C2N2S2Se in Pnma, P = 0.5 GPa by DFT (LDA) -> calculated VBM–CBM gap 1.8 eV
ordered In0.5Al0.5P in P3m1, at the lattice parameters of InAlAs2 by DFT (r2SCAN) -> directional harmonic mean hole mass ⟨1/mh*⟩⁻¹ 0.277 m0
Ti-W-Rh compound Ti3W2Rh in I4/mmm, ordered I4/mmm structure with 56% unlike-atom pairs by DFT (r2SCAN) (remark: doubtful) -> energy difference ΔE with respect to the P4/mmm ordered configuration 3.624 meV per atom
niobium mercury aluminum carbide Nb4HgAlC2 in P-6m2 by DFT-PBEsol -> density of states within about 0.2 eV of the Fermi energy 0.386 states/eV per atom
ordered Ta0.5Nb0.5C in P2/m, P4/mmm ordering by optB88-vdW (remark: doubtful: it includes the strain energy of another functional's geometry) -> energy difference ΔE with respect to the P2/m ordered configuration 5.337 meV per atom
LaRuGeSi in P21/m by MACE-MPA-0 (machine-learned potential) -> volume 20 Å3/atom
Gd-Zn-Ga compound Gd9ZnGa2 in Cmmm by hybrid DFT (HSE06) -> magnetic moment 6.0 μB/atom
BTe in Fmm2, +2.25% [010]/[100] shear strain by rev-vdW-DF2 (remark: doubtful: the k-points may have missed a band edge, or a crossing of bands) -> calculated direct band gap 2.321 eV